PBEsol run on CuCoRuTa in #47 finished: bulk modulus = 251 GPa